compound & system & functional & remark & E_a for permeation (highest transition state on the easiest route through the glass vs. the free gas) [eV] & migration barrier from the lowest-energy site to the highest saddle point on the most favorable path through the glass [eV] \\
\hline
GeSe2 (amorphous) & one H2 molecule, at one cell's bottleneck, in a ring of 11 Ge and 11 Se atoms, centred 2.54 Å from the nearest atom of the undisturbed glass, closest contact H to Se 2.60 Å & r2SCAN on r2SCAN+rVV10 geometries & not checked against measurements; a learned potential made the glass & 0.30 & 0.32 \\
amorphous MgAl2O4 & one Ne atom, at one cell's bottleneck, in a ring of 4 Al, 1 Mg and 5 O atoms, centred 1.38 Å from the nearest atom of the undisturbed glass, closest contact Ne to O 2.18 Å & rev-vdW-DF2 on r2SCAN+rVV10 geometries & not checked against measurements; a learned potential made the glass; bonds of the glass change & 2.92 & 2.26 \\